{"formula": "Ru solute at the Σ9 (111)/(1̄1̄5)[11̄0] asymmetric tilt GB in fcc Cu", "case": "solute coverage of one atom per 1.00 nm²", "xc": "r2SCAN meta-GGA", "remark": "not checked against measurements", "E_seg^FS (substitutional site in bulk Cu → as-cleaved surface site, negative = bound) [eV]": 0.32}
{"formula": "monoclinic HfO₂(1̄11) after fluorination to a coverage of 18.3 F/nm²", "case": "one impact of a neutral 15 eV Ar atom, incident along the normal, aimed at a point 0.1 Å from the highest Hf atom, on a line that passes 0.54 Å from F 1.8 Å above the top and 0.10 Å from Hf at the top, slab at 0 K, at the moment of the greatest force on the projectile", "xc": "r²SCAN molecular dynamics", "remark": "the total energy wasn't well conserved; one trajectory, not a mean", "projectile's kinetic energy [eV]": 7.54}
{"formula": "MoO₂F₂* → MoOF₂* + O* on Mo(110) precovered with 10.7 H/nm²", "case": "slab cell with a surface area of 1.12 nm²", "xc": "rev-vdW-DF2", "remark": "this method missed its lab check on clean surfaces' barriers; only an estimate, as no saddle converged", "activation energy from the adsorbed reactant [eV]": 0.42, "energy of the activated complex relative to the reactant in the gas phase [eV]": -3.15}
{"formula": "C40 niobium disilicide", "sg": "P6₂22", "observed": "a = 4.797, c = 6.592 Å (CrSi2 type)", "xc": "r2SCAN meta-GGA", "lattice parameter a [angstrom]": 4.795, "c [angstrom]": 6.582}